compound  space group  functional  direct absorption onset at α = 1 μm⁻¹ [eV]  calculated absorption edge offset above Eg [eV]  direct absorption onset at α = 10 μm⁻¹ [eV]  direct optical absorption coefficient α at λ = 589 nm [per μm]  maximum theoretical PV efficiency for a 0.5-micrometer-thick absorber (direct absorption only) [%]
Rb₃Tl₂Br₅  C2/m  r²SCAN+rVV10 shifted to the HSE06 gap  4.22  0.04  4.56  0.00  0.0